We ran LAK on cubic Ti in Fm-3m (-1.5% biaxial strain parallel to (110)) and found that its DOS near EF (about ±0.2 eV) is 1.404 states/eV per atom and its average vF is 3.607 10⁵ m/s.

When hexagonal Mg5Co9P7 in P-6 (ε_[0001] = +1%, uniaxial) is calculated with DFT-LDA, the DOS near EF (about ±0.4 eV) is 0.635 states/eV per atom.

When tetragonal ordered Hf0.5Ti0.5O2 in P-4m2 (under 6 GPa pressure) is calculated with DFT (PBEsol), the V/N is 10.0 Å³ per atom.

When cubic TiSiO4 in F-43m is calculated with GW (G₀W₀@PBE), the calculated band gap is 6.99 eV.